Computed values

* AlNbO$_4$ (P2$_1$, no. 4), (100) surface plane, 14.6 Å thin film: PBEsol mean distance to the nearest neighbour 1.877 Å, distance between the film's outermost nuclei 14.11 Å, shortest distance between two atoms 1.788 Å
* Sn$_2$S$_2$TeSe (P3m1, no. 156), neutral Sn on the Te site (Sn$_{\mathrm{Te}}$) (site 2 of 2), calculated in a cell of 36 atoms: PBE+D3(BJ) mean outward shift of the defect site's first shell of neighbours 0.044 Å, largest shift of a host atom 0.318 Å
* CsRb$_3$H$_4$ (Pm$\bar{3}$m, no. 221), substitutional K on the Cs site (K$_{\mathrm{Cs}}$), 1 of 4 replaced: PET-OMat-S+D3(BJ) (machine-learned potential) substitution energy -0.17 eV
* SnGeSiN$_4$ (Cc, no. 9), substitutional In on the Sn site (In$_{\mathrm{Sn}}$), 1 of 4 replaced: PBEsol lattice constant a 6.878 Å, lattice constant b 9.977 Å, lattice constant c 5.952 Å, mean distance from the doped site to its 4 nearest neighbours 2.051 Å, change in volume per atom 0.849 %